Computed values

When double perovskite TaScCa2O6 (temperature: 300, grain: 20) is calculated with DFT (r2SCAN), the lattice thermal conductivity in its best direction at 300 K by the Boltzmann equation in r2SCAN is 5.42 W/(m K), the mean lattice thermal conductivity with one isotope of each element at 300 K by the Boltzmann equation in r2SCAN is 5.02 W/(m K), the share of the heat-carrying phonons' scattering that is by four-phonon collisions at 300 K by the Boltzmann equation in r2SCAN is 8 % and the free path beyond which half of the heat is carried at 300 K by the Boltzmann equation in r2SCAN is 35.0 nm. We ran DFT (r2SCAN) on spinel Rh2MgO4 (temperature: 300) and found that its lattice thermal conductivity in its best direction at 300 K by the Boltzmann equation in r2SCAN is 55.83 W/(m K), its mean lattice thermal conductivity with one isotope of each element at 300 K by the Boltzmann equation in r2SCAN is 56.12 W/(m K), its share of the heat-carrying phonons' scattering that is by four-phonon collisions at 300 K by the Boltzmann equation in r2SCAN is 3 % and its free path beyond which half of the heat is carried at 300 K by the Boltzmann equation in r2SCAN is 205.2 nm. When intermetallic RbMgBi [P4/nmm] is calculated with r2SCAN+rVV10, the lattice thermal conductivity in its best direction at 300 K by the Boltzmann equation in r2SCAN is 4.23 W/(m K). We ran DFT (r2SCAN) on the scandium oxide Sc2O3 [R-3c] and found that its lattice thermal conductivity in its best direction at 300 K by the Boltzmann equation in r2SCAN is 15.54 W/(m K), its free path beyond which half of the heat is carried at 300 K by the Boltzmann equation in r2SCAN is 50.7 nm, its mean lattice thermal conductivity with one isotope of each element at 300 K by the Boltzmann equation in r2SCAN is 15.53 W/(m K) and its share of the heat-carrying phonons' scattering that is by four-phonon collisions at 300 K by the Boltzmann equation in r2SCAN is 4 %. We ran r2SCAN+rVV10 on zinc-blende CdSe [F-43m] (temperature: 300, grain: 50) and found that its lattice thermal conductivity in its best direction at 300 K by the Boltzmann equation in r2SCAN is 6.99 W/(m K), its mean lattice thermal conductivity with one isotope of each element at 300 K by the Boltzmann equation in r2SCAN is 7.23 W/(m K), its share of the heat-carrying phonons' scattering that is by four-phonon collisions at 300 K by the Boltzmann equation in r2SCAN is 42 %, its free path beyond which half of the heat is carried at 300 K by the Boltzmann equation in r2SCAN is 139.3 nm and its share of the lattice thermal conductivity in r2SCAN with dispersion forces at 300 K that is left in grains of 50 nm is 37 %. When scheelite-type WPbO4 [I4_1/a] (temperature: 300) is calculated with DFT (r2SCAN), the lattice thermal conductivity in its best direction at 300 K by the Boltzmann equation in r2SCAN is 1.56 W/(m K), the lattice thermal conductivity in its worst direction at 300 K by the Boltzmann equation in r2SCAN is 1.46 W/(m K), the ratio of the best direction's lattice thermal conductivity to the worst's at 300 K by the Boltzmann equation in r2SCAN is 1.07, the mean lattice thermal conductivity with one isotope of each element at 300 K by the Boltzmann equation in r2SCAN is 1.53 W/(m K), the mean width of the phonons, as a share of their frequency, at 300 K by the Boltzmann equation in r2SCAN is 3.9 % and the share of the lattice thermal conductivity that is tunnelling between modes at 300 K by the Boltzmann equation in r2SCAN is 21 %. We ran DFT (r2SCAN) on berlinite (AlPO4) [P3_121] and found that its lattice thermal conductivity in its best direction at 300 K by the Boltzmann equation in r2SCAN is 4.91 W/(m K), its free path beyond which half of the heat is carried at 300 K by the Boltzmann equation in r2SCAN is 7.9 nm, its mean lattice thermal conductivity with one isotope of each element at 300 K by the Boltzmann equation in r2SCAN is 3.33 W/(m K) and its share of the heat-carrying phonons' scattering that is by four-phonon collisions at 300 K by the Boltzmann equation in r2SCAN is 37 %. We ran DFT (r2SCAN) on CaFe2O4-type Ho2BaO4 (temperature: 300) and found that its lattice thermal conductivity in its best direction at 300 K by the Boltzmann equation in r2SCAN is 9.66 W/(m K), its mean lattice thermal conductivity with one isotope of each element at 300 K by the Boltzmann equation in r2SCAN is 6.18 W/(m K), its share of the heat-carrying phonons' scattering that is by four-phonon collisions at 300 K by the Boltzmann equation in r2SCAN is 4 %, its free path beyond which half of the heat is carried at 300 K by the Boltzmann equation in r2SCAN is 34.5 nm, its lattice thermal conductivity along a at 300 K by the Boltzmann equation in r2SCAN is 4.89 W/(m K) and its lattice thermal conductivity along b at 300 K by the Boltzmann equation in r2SCAN is 9.66 W/(m K). We ran DFT (r2SCAN) on double perovskite CaBa2TeO6 and found that its lattice thermal conductivity in its best direction at 300 K by the Boltzmann equation in r2SCAN is 2.99 W/(m K), its free path beyond which half of the heat is carried at 300 K by the Boltzmann equation in r2SCAN is 7.9 nm, its mean lattice thermal conductivity with one isotope of each element at 300 K by the Boltzmann equation in r2SCAN is 3.02 W/(m K) and its share of the heat-carrying phonons' scattering that is by four-phonon collisions at 300 K by the Boltzmann equation in r2SCAN is 29 %. We ran DFT (r2SCAN) on marcasite-type OsSb2 (temperature: 300) and found that its lattice thermal conductivity in its best direction at 300 K by the Boltzmann equation in r2SCAN is 26.90 W/(m K), its lattice thermal conductivity in r2SCAN at 300 K in the worst direction is 24.57 W/(m K), its ratio of the lattice thermal conductivity in r2SCAN at 300 K in the best direction to that in the worst is 1.1, its mean lattice thermal conductivity with one isotope of each element at 300 K by the Boltzmann equation in r2SCAN is 26.40 W/(m K), its mean width of the phonons, as a share of their frequency, in r2SCAN at 300 K is 0.3 % and its share of the lattice thermal conductivity that is tunnelling between modes at 300 K by the Boltzmann equation in r2SCAN is 0.0 %. We ran DFT (r2SCAN) on the gallium rhodium oxide GaRh3O6 [R3] (temperature: 300) and found that its lattice thermal conductivity in its best direction at 300 K by the Boltzmann equation in r2SCAN is 32.32 W/(m K), its mean lattice thermal conductivity with one isotope of each element at 300 K by the Boltzmann equation in r2SCAN is 31.21 W/(m K), its share of the heat-carrying phonons' scattering that is by four-phonon collisions at 300 K by the Boltzmann equation in r2SCAN is 3 % and its free path beyond which half of the heat is carried at 300 K by the Boltzmann equation in r2SCAN is 143.8 nm. When CsTaB2O6 [R-3m] (temperature: 300) is calculated with DFT (r2SCAN), the lattice thermal conductivity in its best direction at 300 K by the Boltzmann equation in r2SCAN is 2.36 W/(m K), the lattice thermal conductivity in r2SCAN at 300 K in the worst direction is 0.54 W/(m K), the ratio of the lattice thermal conductivity in r2SCAN at 300 K in the best direction to that in the worst is 4.4, the mean lattice thermal conductivity with one isotope of each element at 300 K by the Boltzmann equation in r2SCAN is 1.76 W/(m K), the mean width of the phonons, as a share of their frequency, in r2SCAN at 300 K is 6.4 % and the share of the lattice thermal conductivity that is tunnelling between modes at 300 K by the Boltzmann equation in r2SCAN is 17 %. When BiSbO3 [Pna21] (temperature: 300) is calculated with DFT (r2SCAN), the lattice thermal conductivity in its best direction at 300 K by the Boltzmann equation in r2SCAN is 1.47 W/(m K), the lattice thermal conductivity in its worst direction at 300 K by the Boltzmann equation in r2SCAN is 0.67 W/(m K), the ratio of the best direction's lattice thermal conductivity to the worst's at 300 K by the Boltzmann equation in r2SCAN is 2.18, the mean lattice thermal conductivity with one isotope of each element at 300 K by the Boltzmann equation in r2SCAN is 1.13 W/(m K), the mean width of the phonons, as a share of their frequency, at 300 K by the Boltzmann equation in r2SCAN is 4.6 % and the share of the lattice thermal conductivity that is tunnelling between modes at 300 K by the Boltzmann equation in r2SCAN is 28 %. We ran DFT (r2SCAN) on monoclinic TaLaO4 (temperature: 300) and found that its lattice thermal conductivity in its best direction at 300 K by the Boltzmann equation in r2SCAN is 4.02 W/(m K), its mean lattice thermal conductivity with one isotope of each element at 300 K by the Boltzmann equation in r2SCAN is 2.79 W/(m K), its share of the heat-carrying phonons' scattering that is by four-phonon collisions at 300 K by the Boltzmann equation in r2SCAN is 9 % and its free path beyond which half of the heat is carried at 300 K by the Boltzmann equation in r2SCAN is 8.4 nm. When CaAs2O6 [P-31m] is calculated with DFT (r2SCAN), the lattice thermal conductivity in its best direction at 300 K by the Boltzmann equation in r2SCAN is 21.79 W/(m K), the free path beyond which half of the heat is carried at 300 K by the Boltzmann equation in r2SCAN is 35.2 nm, the mean lattice thermal conductivity with one isotope of each element at 300 K by the Boltzmann equation in r2SCAN is 17.28 W/(m K) and the share of the heat-carrying phonons' scattering that is by four-phonon collisions at 300 K by the Boltzmann equation in r2SCAN is 3 %. When double perovskite TaLa2NaO6 (temperature: 300) is calculated with DFT (r2SCAN), the lattice thermal conductivity in its best direction at 300 K by the Boltzmann equation in r2SCAN is 2.32 W/(m K), the mean lattice thermal conductivity with one isotope of each element at 300 K by the Boltzmann equation in r2SCAN is 2.18 W/(m K), the share of the heat-carrying phonons' scattering that is by four-phonon collisions at 300 K by the Boltzmann equation in r2SCAN is 9 %, the free path beyond which half of the heat is carried at 300 K by the Boltzmann equation in r2SCAN is 27.8 nm, the lattice thermal conductivity along a at 300 K by the Boltzmann equation in r2SCAN is 2.32 W/(m K) and the lattice thermal conductivity along b at 300 K by the Boltzmann equation in r2SCAN is 2.23 W/(m K). When Al4CuSb3Te2 [I-4m2] (temperature: 300) is calculated with DFT (r2SCAN), the lattice thermal conductivity in its best direction at 300 K by the Boltzmann equation in r2SCAN is 17.88 W/(m K), the lattice thermal conductivity in its worst direction at 300 K by the Boltzmann equation in r2SCAN is 9.62 W/(m K), the ratio of the best direction's lattice thermal conductivity to the worst's at 300 K by the Boltzmann equation in r2SCAN is 1.86, the mean lattice thermal conductivity with one isotope of each element at 300 K by the Boltzmann equation in r2SCAN is 15.55 W/(m K), the mean width of the phonons, as a share of their frequency, at 300 K by the Boltzmann equation in r2SCAN is 0.7 % and the free path beyond which half of the heat is carried at 300 K by the Boltzmann equation in r2SCAN is 112.1 nm. When beta-VO5P (temperature: 300) is calculated with DFT (r2SCAN), the lattice thermal conductivity in its best direction at 300 K by the Boltzmann equation in r2SCAN is 6.59 W/(m K), the mean lattice thermal conductivity with one isotope of each element at 300 K by the Boltzmann equation in r2SCAN is 4.57 W/(m K), the share of the heat-carrying phonons' scattering that is by four-phonon collisions at 300 K by the Boltzmann equation in r2SCAN is 23 % and the free path beyond which half of the heat is carried at 300 K by the Boltzmann equation in r2SCAN is 8.1 nm. When β-PtO2 [Pnnm] (temperature: 300) is calculated with DFT (r2SCAN), the lattice thermal conductivity in its best direction at 300 K by the Boltzmann equation in r2SCAN is 192.20 W/(m K), the lattice thermal conductivity in r2SCAN at 300 K in the worst direction is 88.59 W/(m K), the ratio of the lattice thermal conductivity in r2SCAN at 300 K in the best direction to that in the worst is 2.2, the mean lattice thermal conductivity with one isotope of each element at 300 K by the Boltzmann equation in r2SCAN is 129.26 W/(m K), the mean width of the phonons, as a share of their frequency, in r2SCAN at 300 K is 0.3 % and the share of the lattice thermal conductivity that is tunnelling between modes at 300 K by the Boltzmann equation in r2SCAN is 0.0 %. When Cu2AgPSe4 [Pmn2_1] (temperature: 300) is calculated with DFT (r2SCAN), the lattice thermal conductivity in its best direction at 300 K by the Boltzmann equation in r2SCAN is 0.77 W/(m K), the lattice thermal conductivity in its worst direction at 300 K by the Boltzmann equation in r2SCAN is 0.71 W/(m K), the ratio of the best direction's lattice thermal conductivity to the worst's at 300 K by the Boltzmann equation in r2SCAN is 1.09, the mean lattice thermal conductivity with one isotope of each element at 300 K by the Boltzmann equation in r2SCAN is 0.74 W/(m K), the mean width of the phonons, as a share of their frequency, at 300 K by the Boltzmann equation in r2SCAN is 6.3 % and the share of the lattice thermal conductivity that is tunnelling between modes at 300 K by the Boltzmann equation in r2SCAN is 20 %. We ran DFT (r2SCAN) on stannite GaZn2CuS4 (temperature: 300) and found that its lattice thermal conductivity in its best direction at 300 K by the Boltzmann equation in r2SCAN is 16.42 W/(m K), its lattice thermal conductivity in its worst direction at 300 K by the Boltzmann equation in r2SCAN is 15.71 W/(m K), its ratio of the best direction's lattice thermal conductivity to the worst's at 300 K by the Boltzmann equation in r2SCAN is 1.04, its mean lattice thermal conductivity with one isotope of each element at 300 K by the Boltzmann equation in r2SCAN is 16.18 W/(m K), its mean width of the phonons, as a share of their frequency, at 300 K by the Boltzmann equation in r2SCAN is 2.3 % and its share of the lattice thermal conductivity that is tunnelling between modes at 300 K by the Boltzmann equation in r2SCAN is 1 %. When the lithium magnesium vanadium oxide LiMgVO4 [Cmcm] (temperature: 300) is calculated with DFT (r2SCAN), the lattice thermal conductivity in its best direction at 300 K by the Boltzmann equation in r2SCAN is 8.99 W/(m K), the mean lattice thermal conductivity with one isotope of each element at 300 K by the Boltzmann equation in r2SCAN is 8.43 W/(m K), the share of the heat-carrying phonons' scattering that is by four-phonon collisions at 300 K by the Boltzmann equation in r2SCAN is 7 % and the free path beyond which half of the heat is carried at 300 K by the Boltzmann equation in r2SCAN is 22.6 nm. When Sr2OI2 [Ibam] (temperature: 300) is calculated with r2SCAN+rVV10, the lattice thermal conductivity in its best direction at 300 K by the Boltzmann equation in r2SCAN is 1.64 W/(m K), the mean lattice thermal conductivity with one isotope of each element at 300 K by the Boltzmann equation in r2SCAN is 0.98 W/(m K), the share of the heat-carrying phonons' scattering that is by four-phonon collisions at 300 K by the Boltzmann equation in r2SCAN is 12 % and the free path beyond which half of the heat is carried at 300 K by the Boltzmann equation in r2SCAN is 3.5 nm. We ran DFT (r2SCAN) on Al3Tl4Si3O12Cl [P-43n] (temperature: 300) and found that its lattice thermal conductivity in its best direction at 300 K by the Boltzmann equation in r2SCAN is 1.38 W/(m K), its mean lattice thermal conductivity with one isotope of each element at 300 K by the Boltzmann equation in r2SCAN is 1.38 W/(m K), its share of the heat-carrying phonons' scattering that is by four-phonon collisions at 300 K by the Boltzmann equation in r2SCAN is 12 % and its free path beyond which half of the heat is carried at 300 K by the Boltzmann equation in r2SCAN is 2.5 nm. When the magnesium zirconium oxide MgZrO3 [R3c] (temperature: 300) is calculated with DFT (r2SCAN), the lattice thermal conductivity in its best direction at 300 K by the Boltzmann equation in r2SCAN is 11.29 W/(m K), the mean lattice thermal conductivity with one isotope of each element at 300 K by the Boltzmann equation in r2SCAN is 10.80 W/(m K), the share of the heat-carrying phonons' scattering that is by four-phonon collisions at 300 K by the Boltzmann equation in r2SCAN is 4 % and the free path beyond which half of the heat is carried at 300 K by the Boltzmann equation in r2SCAN is 50.7 nm. When the terbium silver selenide TbAgSe2 [P2_12_12_1] (temperature: 300) is calculated with DFT (r2SCAN), the lattice thermal conductivity in its best direction at 300 K by the Boltzmann equation in r2SCAN is 0.86 W/(m K), the mean lattice thermal conductivity with one isotope of each element at 300 K by the Boltzmann equation in r2SCAN is 0.80 W/(m K), the share of the heat-carrying phonons' scattering that is by four-phonon collisions at 300 K by the Boltzmann equation in r2SCAN is 16 % and the free path beyond which half of the heat is carried at 300 K by the Boltzmann equation in r2SCAN is 23.6 nm. When Ga3CuP2S2 [Pmn2_1] (temperature: 300) is calculated with DFT (r2SCAN), the lattice thermal conductivity in its best direction at 300 K by the Boltzmann equation in r2SCAN is 15.77 W/(m K), the lattice thermal conductivity in its worst direction at 300 K by the Boltzmann equation in r2SCAN is 13.84 W/(m K), the ratio of the best direction's lattice thermal conductivity to the worst's at 300 K by the Boltzmann equation in r2SCAN is 1.14, the mean lattice thermal conductivity with one isotope of each element at 300 K by the Boltzmann equation in r2SCAN is 14.95 W/(m K), the mean width of the phonons, as a share of their frequency, at 300 K by the Boltzmann equation in r2SCAN is 1.6 % and the share of the lattice thermal conductivity that is tunnelling between modes at 300 K by the Boltzmann equation in r2SCAN is 1 %. When the strontium thulium uranium oxide SrTm2UO7 [Cmcm] (temperature: 300) is calculated with DFT (r2SCAN), the lattice thermal conductivity in its best direction at 300 K by the Boltzmann equation in r2SCAN is 2.67 W/(m K), the mean lattice thermal conductivity with one isotope of each element at 300 K by the Boltzmann equation in r2SCAN is 2.52 W/(m K), the share of the heat-carrying phonons' scattering that is by four-phonon collisions at 300 K by the Boltzmann equation in r2SCAN is 12 % and the free path beyond which half of the heat is carried at 300 K by the Boltzmann equation in r2SCAN is 18.5 nm. When AgLa2SBr5 [Cm] (temperature: 300) is calculated with DFT (r2SCAN), the lattice thermal conductivity in its best direction at 300 K by the Boltzmann equation in r2SCAN is 1.38 W/(m K), the mean lattice thermal conductivity with one isotope of each element at 300 K by the Boltzmann equation in r2SCAN is 0.92 W/(m K), the share of the heat-carrying phonons' scattering that is by four-phonon collisions at 300 K by the Boltzmann equation in r2SCAN is 10 % and the free path beyond which half of the heat is carried at 300 K by the Boltzmann equation in r2SCAN is 17.2 nm. When CdZnC2O6 [P-1] (temperature: 300) is calculated with DFT (r2SCAN), the lattice thermal conductivity in its best direction at 300 K by the Boltzmann equation in r2SCAN is 2.45 W/(m K), the mean lattice thermal conductivity with one isotope of each element at 300 K by the Boltzmann equation in r2SCAN is 2.21 W/(m K), the share of the heat-carrying phonons' scattering that is by four-phonon collisions at 300 K by the Boltzmann equation in r2SCAN is 12 % and the free path beyond which half of the heat is carried at 300 K by the Boltzmann equation in r2SCAN is 17.9 nm. We ran r2SCAN+rVV10 on Ca3HgO4 [C2/m] (temperature: 300) and found that its lattice thermal conductivity in its best direction at 300 K by the Boltzmann equation in r2SCAN is 12.21 W/(m K), its lattice thermal conductivity in r2SCAN with dispersion forces at 300 K in the worst direction is 6.86 W/(m K), its ratio of the lattice thermal conductivity in r2SCAN with dispersion forces at 300 K in the best direction to that in the worst is 1.8, its mean lattice thermal conductivity with one isotope of each element at 300 K by the Boltzmann equation in r2SCAN is 10.15 W/(m K), its mean width of the phonons, as a share of their frequency, in r2SCAN with dispersion forces at 300 K is 1.7 % and its share of the lattice thermal conductivity that is tunnelling between modes at 300 K by the Boltzmann equation in r2SCAN is 3 %. When CaThP2O8 [Pc] (temperature: 300) is calculated with DFT (r2SCAN), the lattice thermal conductivity in its best direction at 300 K by the Boltzmann equation in r2SCAN is 3.14 W/(m K), the mean lattice thermal conductivity with one isotope of each element at 300 K by the Boltzmann equation in r2SCAN is 2.45 W/(m K), the share of the heat-carrying phonons' scattering that is by four-phonon collisions at 300 K by the Boltzmann equation in r2SCAN is 8 % and the free path beyond which half of the heat is carried at 300 K by the Boltzmann equation in r2SCAN is 18.7 nm.